First-principles data

When a FeNi₃(0001) slab (P6₃/mmc) is calculated with r2SCAN, the WF is 5.1 eV.
We ran r²SCAN+DMFT at 600 K with a fixed double counting, paramagnetic on CoPdGe (P4/nmm) (double counting: fixed, bands: r2scan, kelvin: 600) and found that its energy gap from paramagnetic DMFT is 0.0 eV, its largest persistent on-site moment along one axis in the paramagnetic DMFT solution is 0.44 Bohr magnetons and its max. local √⟨m_z²⟩ (DMFT) is 1.44 Bohr magnetons.
We ran r2SCAN on CaLiP (P6₃mc) and found that its magnetic moment is 0.0 μ_B/atom.
We ran r2SCAN on GeLi₂Mn₄N₂Sb (P4/mmm) (remark: not an altermagnet, but too close in energy to one to be ranked) and found that its current spin polarization along the optimal direction is 0.00 %, its largest altermagnetic band splitting is 0.00 eV and its average altermagnetic (AM) splitting of opposite-spin bands is 0.000 eV.
When Al₁₂Nb (Im-3) is calculated with r2SCAN, the atomic volume is 17 Å^3/atom.
When As₄Ba₃CuLa (Pmmn) (no spin) is calculated with r2SCAN, the mass density is 5.37 g/cm^3 and the cohesive energy is 4.02 eV/atom.
We ran r2SCAN on La2Pd17 (R-3m) and found that its mass density is 10.66 g/cm^3, its decomposition energy (negative if stable) is 10 meV atom⁻¹, its cohesive energy is 4.45 eV/atom and its N(EF) is 1.17 per eV per atom.
We ran r²SCAN+rVV10 on Bi₂SbSe₅ (P-3m1) and found that its formation energy is -0.3 eV/atom.
When O₆SiZr₂ (P2/c) is calculated with r2SCAN, the mass density is 4.71 g/cm^3 and the cohesive energy is 7.17 eV/atom.
When FeHfNiO₅ (Pna2₁) is calculated with r²SCAN+U, the largest local moment is 3.87 Bohr magnetons, the saturation magnetization is 0.00 T and the min(E_non-FM) − EFM is -63 meV per magnetic atom.
We ran r²SCAN+rVV10 on FeN₆P₃ (P4₃2₁2) and found that its atomic volume is 11 Å^3/atom.
When FeLiMn₄O₁₂W₂ (P1) is calculated with r²SCAN+U, the formation energy is -2.1 eV/atom.